DFT results

## hafnium-doped P6₃mc GaN with 1.39% substitution on the gallium sublattice (6.1×10²⁰ dopant atoms/cm³), periodically repeated neutral impurity with 3m point symmetry, at the pure host's r2SCAN lattice constants
r²SCAN results
remark: not checked against measurements
average Hf nearest-neighbor distance: 2.030 Å
shortest bond length around Hf: 2.028 Å
maximum Hf–ligand bond length: 2.035 Å
deviation of the hafnium position from the ideal site: 0.05 Å
average first-shell distance around the replaced atom in the undoped lattice: 1.948 Å

## α-Ga2O3 (R-3c) with 1.56 at.% of the Ga sublattice occupied by Hf (6.5×10^20 cm^-3), periodic array of neutral dopants, at the undoped r2SCAN lattice, site symmetry 3
r²SCAN results
remark: not checked against measurements
average Hf nearest-neighbor distance: 2.057 Å
shortest bond length around Hf: 1.991 Å
maximum Hf–ligand bond length: 2.123 Å
deviation of the hafnium position from the ideal site: 0.02 Å
average first-shell distance around the replaced atom in the undoped lattice: 1.999 Å